{"compound": "B1 RbF", "system": "non-spin-polarized", "measured": "RbF (Fm-3m): cohesive energy = 3.55 eV per atom; RbF (rock salt, Fm-3m): density = 3.843 g/cm³ (300 K, X-ray density)", "method": "DFT-r2SCAN", "crystal density [g/cm³]": 3.87, "cohesion energy [eV per atom]": 3.67}
{"compound": "Ni3Ir13", "space_group": "Amm2", "method": "DFT-r2SCAN", "crystal density [g/cm³]": 20.27, "energy relative to competing phases [meV per atom]": 80, "cohesion energy [eV per atom]": 6.59, "DOS(EF) [per eV per atom]": 1.09}
{"compound": "trigonal Ca₂BaSb₂", "space_group": "P-3m1", "method": "r2SCAN+rVV10", "crystal density [g/cm³]": 3.98, "energy relative to competing phases [meV per atom]": -34, "cohesion energy [eV per atom]": 3.73}
{"compound": "AlNb3O9", "space_group": "C2/c", "method": "DFT-r2SCAN", "crystal density [g/cm³]": 3.73, "energy relative to competing phases [meV per atom]": 155, "cohesion energy [eV per atom]": 6.55}
{"compound": "tetragonal GaTlSe₂", "space_group": "I4/mcm", "measured": "density = 6.72 g/cm³ (TlSe type, high-pressure form II, directly measured density)", "method": "DFT-r2SCAN", "crystal density [g/cm³]": 6.72, "energy relative to competing phases [meV per atom]": 11, "cohesion energy [eV per atom]": 3.18}
{"compound": "Y4SiS3", "space_group": "I4/mmm", "method": "DFT-r2SCAN", "crystal density [g/cm³]": 4.49, "energy relative to competing phases [meV per atom]": -9, "cohesion energy [eV per atom]": 5.75, "DOS(EF) [per eV per atom]": 0.31}
{"compound": "triclinic YLi₂S₃", "space_group": "P-1", "method": "DFT-r2SCAN", "crystal density [g/cm³]": 2.78, "cohesion energy [eV per atom]": 4.39}
{"compound": "Ca3Si2P4", "space_group": "P21/c", "method": "DFT-r2SCAN", "crystal density [g/cm³]": 2.53, "energy relative to competing phases [meV per atom]": -67, "cohesion energy [eV per atom]": 4.28}
{"compound": "tetragonal Cr₅SiB₂", "space_group": "I4/mcm", "method": "DFT-r2SCAN", "crystal density [g/cm³]": 6.15, "energy relative to competing phases [meV per atom]": 27, "cohesion energy [eV per atom]": 4.58, "DOS(EF) [per eV per atom]": 0.34}
{"compound": "orthorhombic Mn₃B", "space_group": "Pnma", "method": "DFT-r2SCAN", "crystal density [g/cm³]": 6.75, "energy relative to competing phases [meV per atom]": 18, "cohesion energy [eV per atom]": 4.19, "DOS(EF) [per eV per atom]": 0.27}
{"compound": "cubic LaCa₃Sb₃", "space_group": "P2₁3", "method": "r2SCAN+rVV10", "crystal density [g/cm³]": 4.79, "energy relative to competing phases [meV per atom]": -20, "cohesion energy [eV per atom]": 4.08}
{"compound": "spinel Cr₂ZnSe₄", "measured": "density = 5.55 g/cm³ (spinel, X-ray)", "method": "DFT-r2SCAN", "crystal density [g/cm³]": 5.51, "energy relative to competing phases [meV per atom]": -30, "cohesion energy [eV per atom]": 3.52}
{"compound": "rhombohedral VF₃", "space_group": "R-3c", "measured": "density = 3.363 g/cm³ (hexagonal)", "method": "r2SCAN+U", "crystal density [g/cm³]": 3.56, "energy relative to competing phases [meV per atom]": -127}
{"compound": "orthorhombic SnSr₂", "space_group": "Pnma", "measured": "density = 4.29 g/cm³ (NiSiTi type, X-ray diffraction)", "method": "DFT-r2SCAN", "crystal density [g/cm³]": 4.25, "energy relative to competing phases [meV per atom]": -65, "cohesion energy [eV per atom]": 3.02}
{"compound": "chalcopyrite MgGeAs₂", "method": "DFT-r2SCAN", "crystal density [g/cm³]": 4.16, "energy relative to competing phases [meV per atom]": 8, "cohesion energy [eV per atom]": 3.19}
{"compound": "monoclinic Y₂CaTe₄", "space_group": "P2/m", "method": "DFT-r2SCAN", "crystal density [g/cm³]": 4.95, "energy relative to competing phases [meV per atom]": 11, "cohesion energy [eV per atom]": 4.52}